DFT results

We ran r2SCAN on Ba₄Sn₃O₁₀ (Cmce) and found that its energy of formation is -2.4 eV/atom.